Computed values

Fe2P-type Mn2P (space group P-62m) by DFT (r2SCAN) (remark: the magnetic order is undecided) -> magnetization M 1.37 Bohr magnetons per atom
Tl3Bi3Te2Se4 (space group P-3m1) by DFT (r2SCAN) -> magnetization M 0.00 Bohr magnetons per atom
lithium lutetium oxide LiLuO2 (space group I41/amd) by DFT-PBE -> mean atomic volume 12.2 Å³ per atom
scandium tantalum sulfide ScTaS4 (space group I-4) by DFT (r2SCAN) -> enthalpy of formation -1.31 eV atom⁻¹
intermetallic MgZrRhTl (space group F-43m) by DFT (r2SCAN) -> ε_∞ 22.70
copper antimonide CuSb2 (space group Pa-3) by DFT-PBEsol -> density 7.88 g/cm3, Fermi-level density of states 0.44 per eV per atom
sodium thallium selenide Na3TlSe (space group I4/mmm) by r²SCAN+rVV10 -> enthalpy of formation -0.76 eV atom⁻¹
intermetallic KNaGa2Al2 (space group P4mm) by DFT (r2SCAN) -> magnetization M 0.00 Bohr magnetons per atom
Ti6BP2 (space group P-62m) by DFT (r2SCAN) -> min. plasma freq. over all directions 1.38 eV, maximum plasma frequency over all directions 3.40 eV, √⟨v_F²⟩ 3.17 10⁵ m/s, ρλ product 31.4 10⁻¹⁶ Ω m², ρλ along the best axis 14.4 10⁻¹⁶ Ω m², product of bulk resistivity and mean free path along the least favourable axis 77.1 10⁻¹⁶ Ω m²
SrGaC3 (space group P6/mmm) by DFT (r2SCAN) -> calculated bandgap energy 0.00 eV
HoOI (space group P4/nmm) by r²SCAN+D4 (remark: 4f levels left out) -> calculated bandgap energy 3.88 eV
BeP2O6 (space group C2221) by r²SCAN+rVV10 -> density 2.28 g/cm3, signed distance to the hull of all other phases (positive above) 22 meV/atom, cohesive energy 5.64 eV atom⁻¹